- rhombohedral ordered SnS0.5Se0.5 (space group R3m), neutral V_Sn (next to 3 Se), 28-atom cell, from the pure elements: PET-MAD-S 1.6 (machine-learned potential) (remark: doubtful: it includes the strain energy of another functional's geometry) formation energy 1.15 eV
- Hf4Ti2CN5 (space group P3m1), neutral C vacancy, 48-atom cell, from the pure elements: r2SCAN+SOC (remark: doubtful: it includes the strain energy of another functional's geometry) formation energy 2.32 eV
- tetragonal Cu2ZnI4 (space group I-42m), neutral I_Cu, 35-atom cell, from the pure elements: GGA-PBEsol formation energy 1.06 eV
- rhombohedral Ag3SnSe3 (space group R-3), neutral Sn_Ag, 28-atom cell, from the pure elements: SevenNet-0 (machine-learned potential) formation energy -0.33 eV